[DD-PBE0 on HSE06 geometries] monoclinic zirconium dioxide [P2_1/c], V_O–Ti_Zr, charge +1, spin 1/2, on the O site with 3 Zr at a mean 2.09 Å, about C1 symmetry, nucleus: O with 1 Ti at 1.95 Å and 2 Zr at 2.11 to 2.17 Å, 1.95 Å from the atom with the most spin (remark: the sign means little, as η is near 1): ¹⁷O CQ = -1.27 MHz
[RPBE//r2SCAN+rVV10] β-phase Si3N4 (0001) surface functionalized with chlorine at 6.0 atoms/nm² and NH at 6.0 groups/nm², etch step (*N)2SiCl2 + HCl(g) → (*N)SiCl3 + *NH (HCl breaking the Si-N back bond; once the site has reacted with 1 HCl; the site also has a dative bond to *NH2), 1.50 nm² surface cell (remark: not checked against measurements; other bonds change too): E(product) − E(separated reactants) at the best site found = -1.41 eV
[r2SCAN on r2SCAN+rVV10 geometries] unsupported (111) nanosheet comprising 6 cationic layers of m-ZrO2 (P21/c), bare film, 1 Zr replaced by Si per 49 Å², dopants in the first cation layer (remark: not checked against measurements): ΔE_sol (reactant α-cristobalite, product m-ZrO2) = 0.513 eV per Si, vacuum-level offset of the doped film minus that of the undoped film (dopant-side face relative to the opposite face) = 0.33 eV
[rev-vdW-DF2 on r2SCAN+rVV10 geometries] amorphous Zn2SiO4, reaction Zn-O + HCl → Zn-Cl + H-O of one molecule with one Zn-O bond, at one 1.92 Å bond picked for a low transition state and for a low product, with the attacked Zn bonded to 4 O, and the leaving O to 1 Si and 2 Zn at angles of 94° and 153° to the bond (remark: the same calculation in r2SCAN+rVV10 missed its lab check on reaction energies; a learned potential made the glass; other bonds change too; the search is unsure in glasses with a metal; the molecule splits at another bond first; the attacked bond doesn't fully break; counted from a lower form of the glass): energy of reaction from the separated gas molecule and glass, negative when energetically favored = -1.88 eV
[GGA-PBEsol] niobium [Im-3m], O on an interstitial site at the 90° (edge) 1/2⟨111⟩ dislocation, 1/2⟨111⟩(110) slip system, dislocation line along ⟨112⟩, one defect every 8.0 Å along the dislocation (remark: the same calculation in r2SCAN missed its lab check in other metals): segregation energy to the dislocation, sign chosen so that positive means attraction = 0.25 eV
[G0W0@ωB97X-D3(BJ)//ωB97X-D3(BJ)] gaseous Rh(NH2)(OAc)2, name: bis(acetato)(amido)rhodium (remark: not checked against measurements): BE of occupied level 13 (levels counted from the highest, degeneracies grouped) = 16.2 eV, BE of occupied level 14 (levels counted from the highest, degeneracies grouped) = 16.7 eV, BE of occupied level 15 (levels counted from the highest, degeneracies grouped) = 17.0 eV, BE of occupied level 16 (levels counted from the highest, degeneracies grouped) = 18.3 eV, BE of occupied level 17 (levels counted from the highest, degeneracies grouped) = 24.2 eV, BE of occupied level 18 (levels counted from the highest, degeneracies grouped) = 26.5 eV
[HSE06//r2SCAN+rVV10] pristine rutile SnO2(110) after adsorption of 3.1 HBr/nm², removal of one surface atom as H2O(g), 1.29 nm² surface cell (remark: not checked against measurements; an upper bound; sensitive to the slab's thickness): energy of removal at the most favourable site found, using surface ligands where any are needed = 2.06 eV
[r2SCAN+rVV10] zinc-blende ZnS(110) slab bearing two intact H2S, one SH and one H for every three surface Zn atoms, band of the antisymmetric S-H stretch of hydrogen-bonded SH2 bonded to Zn (one mode per cell) at the reacting site after the step S-H* + MoO2Cl2 → S-MoO2Cl* + HCl, cell area 1.2 nm² (remark: the product may have lower forms; rough for a hydrogen-bonded group): anharmonic frequency (Morse estimate) = 2157 cm-1
[HSE06 on r2SCAN geometries] amorphous In-Ga-Zn oxide (In:Ga:Zn = 2:1:2), H atom (neighbours Zn at 1.69 Å (which has 2 O), In at 1.84 Å (4 O); nearest O at 2.78 and 2.79 Å) at an O vacancy holding one H (charge 0; as H on metal; the missing O was bonded to 2 In and 1 Zn; nearest metals Zn at 1.8 Å, In at 2.2 Å, In at 2.3 Å, Zn at 2.9 Å and Ga at 3.5 Å) (remark: a learned potential made the glass; it may ionize in a larger cell; this form is never the stable one in HSE06): s-orbital spin population in the atom's PAW sphere = 0.007 electrons
[LAK on r2SCAN geometries] amorphous In-Zn-O with In:Zn = 2:1, In atom (with a share of the trapped electrons; neighbours O at 2.21, 2.22, 2.25 and 2.36 Å; nearest metal Zn at 2.72 Å; 1.84 Å from the defect) at an O vacancy with one H 3.8 Å away (charge -1; as H on metal; the missing O was bonded to 3 In and 1 Zn; the metals nearest to the vacant site are Zn at 1.8 Å, In at 1.8 Å, In at 2.2 Å, Zn at 2.9 Å and In at 3.2 Å) (remark: such values missed their lab check, which had only other elements; a learned potential made the glass; it may ionize in a larger cell; metals trap two of the electrons, and in HSE06 such forms are almost never as stable as charge +1): indium-115 quadrupolar coupling C_Q = -329 MHz, asymmetry parameter of the nuclear quadrupole interaction = 0.81
[rev-vdW-DF2] the transition state for diffusion of N into the Ru(10-11) surface, 1.5 N atoms/nm², between its most stable site up to 2.15 Å deep and that 2.15 to 4.3 Å deep: height of the nitrogen atom over the uppermost atoms of the pristine surface = -2.61 Å, distance between N and the closest Ru atom = 1.83 Å, N Bader charge = -0.88 e
[r2SCAN molecular dynamics] low-cristobalite SiO2(101) functionalized with 2.4 Me3SiO and 2.4 OH per square nanometre, one impact of a neutral 25 eV Ar atom, incident along the normal, on a line that passes 1.79 Å from H 0.4 Å above the top and 1.19 Å from H 0.1 Å below the top, slab at 0 K (remark: one trajectory, not a mean): max. Ar depth relative to the highest host atom (positive below, negative above) = 2.99 Å, minimum projectile–C distance along the trajectory = 2.45 Å, minimum projectile–H distance along the trajectory = 1.82 Å, minimum projectile–O distance along the trajectory = 1.84 Å, minimum projectile–Si distance along the trajectory = 1.71 Å